Calculated properties

Calculations on an O atom (bonded to 4 In; 2.55 Å from the defect) at two interstitial H from a split H2 (charge 0; as one H on metal and a hydroxyl; the metals nearest to either H are In at 1.9 Å, In at 2.1 Å, In at 2.6 Å, In at 2.6 Å and In at 3.1 Å) in a-In2O3 with r2SCAN meta-GGA (remark: such values missed their lab check; a learned potential made the glass; includes a lasting rearrangement of the glass; the sign means little, as η is near 1) yield a NQCC C_Q for ¹⁷O of 2.17 MHz and an asymmetry parameter η of the electric field gradient tensor of 0.92. With HSE06 hybrid DFT, we obtain for a Ge dangling bond (backed by two Si and one Ge) with added F near the interface of SiO2 on relaxed Si0.5Ge0.5(001) (0.9 Å into the Si0.5Ge0.5 from interface 1) (remark: one site in one model; the site was built around H, so may be tight; a lower structure may be missing; not checked against measurements) a binding energy of F relative to a free F atom (positive if bound), charge state 0 before and after binding of 4.85 eV, a F binding energy E_b (free-atom reference, E_F at the Si0.5Ge0.5 VBM, positive = bound) of 4.85 eV, a binding energy relative to an isolated F atom with the Fermi level at midgap of Si0.5Ge0.5 (positive = bound) of 4.68 eV and a binding energy relative to an isolated F atom with the Fermi level at the conduction band minimum of Si0.5Ge0.5 (positive = bound) of 4.22 eV. With RPBE ΔSCF on r²SCAN+rVV10 geometries, we obtain for a Si atom (bonded to N and 3 C) of intact adsorbed SiMe3(NEt2) on bare W(110) (coverage 0.88 per nm²) (remark: not checked against measurements; the hole is probably overscreened in this small cell) a core-level Si 2p3/2 binding-energy shift (relative to Si bonded to N and 3 C in gaseous SiMe3(NEt2), after adding the adsorbate-free surface's work function) of 0.24 eV. Calculations on HCl-adsorbed GaAs(110) (surface density 2.2 HCl nm⁻², no preadsorbed species) (1.35 nm² slab cell) with r²SCAN+rVV10 (remark: from a provisional projection) yield a ⟨ICOHP⟩ of Cl–Ga bonds, added Cl bound to 1 Ga of -6.41 eV and an avg. Cl-Ga bond order from ICOBI, added Cl on 1 Ga of 0.86.